DFT results

crystal	case	functional	remark	¹⁷O quadrupole coupling C_Q (eQV_zz/h) [MHz]	electric field gradient asymmetry parameter
amorphous In-Ga oxide (In:Ga = 1:2)	O atom (bonded to 3 Ga; 3.87 Å from the defect) at interstitial H (charge +1; as a hydroxyl; nearest metals Ga at 2.3 Å, Ga at 2.4 Å, In at 2.8 Å, Ga at 3.0 Å and Ga at 3.0 Å)	r2SCAN meta-GGA	such values missed their lab check; a learned potential made the glass	6.27	0.19
amorphous Ga-Zn mixed oxide with a molar Ga-to-Zn ratio of 2:1	O atom (bonded to 3 Ga and 1 Zn; to 2 Ga and 1 Zn without the defect; 3.51 Å from the defect) at an O vacancy (charge +2; the missing O was bonded to 2 Ga and 1 Zn; nearest metals Zn at 2.2 Å, Ga at 2.9 Å, Ga at 3.4 Å, Ga at 3.4 Å and Zn at 3.4 Å)	r2SCAN meta-GGA	such values missed their lab check; a learned potential made the glass; includes a lasting rearrangement of the glass	2.32	0.54